* TiOs2 in P63/mmc, on the lattice of ZrOs2: LDA electronic density of states near the Fermi level (within about 0.4 eV) 1.123 states/eV per atom
* face-centered cubic Ag: LDA (VWN) (remark: doubtful: it includes the strain energy of another functional's geometry) energy relative to the P63/mmc phase -1.99 meV atom⁻¹
* Li2GeTeO6 in R3: PBE harmonic mean of the directional hole effective masses 2.143 m0
* LiBGeO4 in I-4, +1.2% biaxial strain in the (001) plane: PBEsol me* 0.59 m0
* Ga3Al3P4As2 in Pmm2, -1% uniaxial strain along [010]: PBEsol cell volume per atom 21 Å^3/atom
* Ba2ZrPbO6 in I4/m, +0.8% biaxial strain in the (001) plane: PBEsol (remark: doubtful) harmonic mean of the directional hole effective masses 2.502 m0
* Fe3GaBi in R-3m, +1.6% biaxial strain in the (0001) plane, other dimensions held: PBE electronic density of states near the Fermi level (within about 0.2 eV) 0.633 states/eV per atom, degree of spin polarisation around EF -10.00 %, maximum local spin moment 2.287 μ_B, E_strained − E_unstrained 4.723 meV atom⁻¹, average in-plane normal stress (+ tensile, − compressive) 3.179 GPa
* zinc blende Si0.5Sn0.5: SCAN calculated minimum direct band gap 0.946 eV
* ordered MoSe0.5Te1.5 in P3m1, -0.75% biaxial strain in the (0001) plane: PBE harmonic mean of the directional hole effective masses 1.528 m0
* ordered InP0.4As0.4Sb0.2 in I-4m2: PBE cell volume per atom 30 Å^3/atom
* CuPt-ordered GaP0.5As0.5, at 1 GPa: LDA cell volume per atom 21 Å^3/atom
* ordered Bi2S1.5Te1.5 in R3m, +4.5% biaxial strain in the (001) plane: PBE+D3(BJ) E_strained − E_unstrained 26.91 meV atom⁻¹, average in-plane normal stress (+ tensile, − compressive) 3.154 GPa
* ScTiO3 in R3m: r²SCAN cell volume per atom 12 Å^3/atom
* greenockite (CdS): TPSS calculated minimum direct band gap 1.321 eV [experiment: band gap = 2.4 eV (bulk)]
* Cu2CdSnO4 in P-3m1: PBEsol cell volume per atom 14 Å^3/atom
* hexagonal Laves phase ZrOs2: r²SCAN lattice parameter a 5.199 Å, c 8.582 Å, theoretical density 15.59 g/cc, average nearest-neighbour interatomic distance 2.708 Å, shortest Zr–neighbor distance in the first coordination shell 3.037 Å, longest center-to-vertex distance in the Zr coordination polyhedron 3.215 Å [experiment: a = 5.189, c = 8.526 Å (MgZn2 type (C14))]